Computed values

Within r2SCAN, K2PaNpN4 (P2/m) is found to have an opposite-spin valence band edge below the VBM of 0.52 eV and an energy separation between the spin-up and spin-down conduction band minima of 0.36 eV.
CuZnPdF₆ (C2/c, no. 15) was studied in r2SCAN+U, where its opposite-spin valence band edge below the VBM equals 0.59 eV and its energy separation between the spin-up and spin-down conduction band minima equals 0.25 eV.
CrAm2SbO7 (Imma) was studied in r2SCAN+U, where its opposite-spin valence band edge below the VBM equals 0.91 eV and its energy separation between the spin-up and spin-down conduction band minima equals 1.06 eV.
Within r2SCAN+rVV10, C12H28N6NiO6 (P-1) is found to have an opposite-spin valence band edge below the VBM of 1.39 eV and an energy separation between the spin-up and spin-down conduction band minima of 0.03 eV.